Computed values

Task: estimate the DD-PBE0 on HSE06 geometries result for the Ru_i defect in 4H-SiC in #186 (4H polytype, charge +1, spin 1/2, about Cs symmetry, nucleus: C with 4 Si at 1.86 to 1.98 Å and 1 Ru at 2.35 Å, 2.35 Å from the atom with the most spin).
Answer: spin density integrated over the atom's Voronoi cell 0.065 electrons

Task: estimate the DD-PBE0 on HSE06 geometries result for the Ta_i defect in sapphire (Al2O3) (charge +1, spin 1, about S6 symmetry, nucleus: Al with 6 O at 1.82 to 2.01 Å, 2.87 Å from the atom with the most spin, mean of 6 alike).
Answer: spin density integrated over the atom's Voronoi cell 0.010 electrons